Calculated properties

Q: What does r²SCAN ΔSCF on r²SCAN+rVV10 geometries give for a surface Ru atom (bonded to 9 Ru, and to C of the adsorbate; 1.2 Å below the adsorbate-free surface's top heavy atom) beside intact adsorbed CF3 on Ru(0001)-p(2×2)-O (θ = 1/4, hcp sites) (surface concentration Γ = 0.99 nm⁻²) (remark: its lab check passed, but had no case like this)?
A: The core-level Ru 3d5/2 binding energy (from the Fermi level, calibrated to one measured line) is 279.58 eV, the core-level Ru 3d5/2 binding-energy shift (relative to the substrate's own line) is -0.41 eV, the initial-state part of the Ru 3d5/2 shift (relative to the substrate's own line) is -0.45 eV and the final-state (screening) part of the Ru 3d5/2 shift (relative to the substrate's own line) is 0.04 eV.